reaction Al(N(CH3)2)(CH3)2* → Al(N(CH3)2)(CH3)* + CH3* on Al/Sc-terminated Al3Sc(111) by harmonic transition-state theory on r2SCAN+rVV10//rev-vdW-DF2 (remark: the same calculation in rev-vdW-DF2 missed its lab check on barriers) -> log10 of the forward rate constant in s⁻¹ (200 °C) 7.6, log10 of the forward rate constant in s⁻¹ (300 °C) 8.6, log10 of the forward rate constant in s⁻¹ (400 °C) 9.2, log10 of the backward rate constant in s⁻¹ (300 °C, per site at unit coverages) 6.4, log10 of the reaction probability per collision from the gas (300 °C) 0.0
NbIr (Pmma) by r2SCAN meta-GGA (remark: not checked against measurements; the lattice has imaginary phonons at 295 K in one or more functionals) -> ballistic conductance per area (across the (001) plane) 0.814 ×10¹⁵ S/m², ballistic conductance per area (across the (100) plane) 0.697 ×10¹⁵ S/m², ballistic conductance per area (across the (010) plane) 0.956 ×10¹⁵ S/m², ballistic conductance per area (across the (110) plane) 0.966 ×10¹⁵ S/m², ballistic conductance per area (across the (101) plane) 0.823 ×10¹⁵ S/m², ballistic conductance per area (across the (011) plane) 0.995 ×10¹⁵ S/m²
amorphous In-Ga-Zn-O (In:Ga:Zn = 1:3:6), Ga atom (bonded to 5 O; 2.79 Å from the defect) at interstitial H (charge -1; as a hydroxyl; nearest metals Zn at 2.5 Å, Zn at 2.6 Å, Zn at 2.7 Å, Ga at 2.8 Å and Ga at 2.8 Å) by r2SCAN meta-GGA (remark: not checked against measurements; a learned potential made the glass; metals trap two of the electrons, and in HSE06 such forms are almost never as stable as charge +1; without the cell's charged background, about 0.2 eV higher per unit of positive charge; with the core hole its sign may differ) -> initial-state Ga 1s binding-energy shift (relative to its element's mean in the defect-free film) 0.11 eV, initial-state Ga 1s binding-energy shift (relative to the same atom without the defect) 0.08 eV
freestanding (-111)-oriented monoclinic Hf0.5Zr0.5O2 (P21/c) thin film with a thickness of 5 cation layers, alternating Hf/Zr layers, 1 substitution(s) of 2 F for one O per 44 Å² cell on each side by r2SCAN on r2SCAN+rVV10 geometries (remark: not checked against measurements) -> surface energy (mean of both faces, relative to the crystal and free HF and H2O at 0 K) 0.3 J/m², energy relative to the bulk monoclinic (P21/c) phase and free HF and H2O at 0 K 82.6 meV per cation, energy change from the bare film (per O replaced by 2 F, taking up HF and giving off H2O, negative if favorable) -2.457 eV, magnitude of the difference between its faces' vacuum levels 0.08 eV
amorphous In-Ga oxide (In:Ga = 3:1), O atom (bonded to 4 In; 3.55 Å from the defect) at an O vacancy (charge +2; the missing O was bonded to 3 In; nearest metals In at 2.3 Å, In at 2.5 Å, In at 2.6 Å, In at 2.6 Å and Ga at 3.5 Å) by LAK on r2SCAN geometries (remark: such values missed their lab check; a learned potential made the glass) -> quadrupole coupling C_Q of ¹⁷O 2.61 MHz
hydrogen-terminated Si(001)-2×1 surface with one carbon atom on the nearest equivalent top-layer site that is not bonded to the reacting site, reaction H* + H* → H2(g) (recombinative desorption) at neighbouring atoms of two dimers in one row (Si-H and Si-H), cell cross-section 2.36 nm² parallel to the surface by transition-state theory on HSE06-D3(BJ)//r2SCAN+rVV10 (remark: r2SCAN+rVV10 missed its lab check on barriers) -> log10 of the rate constant of crossing the barrier in s⁻¹ (400 °C) -3.2, log10 of the rate constant of crossing the barrier in s⁻¹ (600 °C) 0.8, log10 of the rate constant of crossing the barrier in s⁻¹ (800 °C) 3.2, log10 of the rate constant of crossing the barrier in s⁻¹ (1000 °C) 4.9
monoclinic HfO2 (P21/c), Tc on Hf's site, net spin 0 μB at charge -3 and 1 μB at charge -4, in a metastable form at charge -3 by DD-r2SCAN (remark: one charge is never the lowest (negative U); a lower electronic state was found; such barriers missed their lab check, and real ones can be far lower) -> classical capture barrier from the configuration-coordinate curves (electron capture at charge -3) 0.34 eV, Marcus capture barrier (electron capture at charge -3) 0.33 eV
SiOCH, modeled as methylated amorphous SiO2 with 2.8 Si-CH3 and 1.4 OH per nm², inhibitor layer of phenol (bound by phenol → C6H5O* + H*, opening a bond of the surface), cell footprint 1.45 nm² by HSE06-D3(BJ)//r2SCAN+rVV10 (remark: r2SCAN+rVV10 missed its lab check on layers' densities and losses; one patch of a glass that a learned potential made; the slab may have a lower form; this layer may not form) -> reaction energy per added molecule (from 0 to 0.7 per nm²) -1.00 eV, reaction energy per added molecule (from 0.7 to 1.4 per nm²) -0.77 eV, reaction energy per added molecule (from 1.4 to 2.1 per nm²) -1.12 eV, reaction energy per added molecule (from 2.1 to 2.8 per nm²) -0.49 eV, reaction energy per added molecule (from 2.8 to 3.4 per nm²) -0.85 eV
CO2(ads) → CO(ads) + O(ads) on the Ru(10-11) surface by harmonic transition-state theory on RPBE//rev-vdW-DF2 (remark: the reactant is unbound in this method, so this means little) -> log10 of the forward rate constant in s⁻¹ (200 °C) 12.7, log10 of the forward rate constant in s⁻¹ (300 °C) 12.9, log10 of the forward rate constant in s⁻¹ (400 °C) 13.0
Si3N4 on polar GaN surfaces, Ga dangling bond (backed by three N) (charge +1; 1.1 Å into the GaN from the interface at the Ga face (0001) of GaN; nearest its centre are Ga at 0.0 Å, N at 1.9 Å and N at 1.9 Å) in a stack by PBEsol on HSE06 geometries (remark: atoms' shifts narrowly missed their lab check; one small model of the interface) -> initial-state Ga 2p binding-energy shift caused by the defect (one atom 2.9 Å from the defect's centre, the higher in value of 2 sorts there) 0.55 eV, initial-state Ga 2p binding-energy shift caused by the defect (one atom 3.1 Å from the defect's centre) 0.42 eV, initial-state Ga 2p binding-energy shift caused by the defect (one atom 3.2 Å from the defect's centre, the lower in value of 2 sorts there) 0.36 eV, initial-state Ga 2p binding-energy shift caused by the defect (one atom 3.2 Å from the defect's centre, the higher in value of 2 sorts there) 0.44 eV, initial-state Ga 2p binding-energy shift caused by the defect (mean over 3 atoms 3.3 Å from the defect's centre) 0.38 eV, initial-state N 1s binding-energy shift caused by the defect (one atom 3.5 Å from the defect's centre) 0.52 eV
diamond cubic Si, aluminum-vacancy complex (Al_Si–V_Si), net spin moment: 0 μB for charge +1, 1 μB for charge 0 by r2SCAN meta-GGA (remark: such energies were too low in their lab check) -> vertical emission energy if radiative (electron capture at charge +1) 0.73 eV
gaseous TaOCl, name: chlorooxotantalum by binary-encounter-Bethe (BEB) theory on Hartree-Fock orbitals with an ωB97M-V threshold (remark: not checked against measurements; Hartree-Fock's electronic state may differ from DFT's; a ground state's spin is unsure; spin-contaminated; lacks the spin-orbit correction) -> total electron-impact ionization cross section at 70 eV 9.13 Å², total electron-impact ionization cross section at 100 eV 8.87 Å², total electron-impact ionization cross section at 200 eV 7.07 Å², total electron-impact ionization cross section at 500 eV 4.18 Å², total electron-impact ionization cross section at 1000 eV 2.55 Å²